Within PBEsol, Zr₂TaAuN (space group P4/mmm, No. 123) (remark: without LO-TO splitting) is found to have a top zone-centre optical mode of 688 cm^-1.
AlBr₂ (space group C2/m, No. 12) (lattice parameters set to GaBr₂ values) was studied in rVV10 (remark: doubtful: it relaxed to a cell whose proportions differ from the given one's by over 8%; without LO-TO splitting), where its top zone-centre optical mode equals 456 cm^-1.
Within r²SCAN, BaSnZr₂O₆ (space group Imm2, No. 44) (remark: without LO-TO splitting) is found to have a top zone-centre optical mode of 789 cm^-1.
AlCl3 (space group R-3) was studied in HSE06+D3 (remark: without LO-TO splitting), where its top zone-centre optical mode equals 455 cm^-1.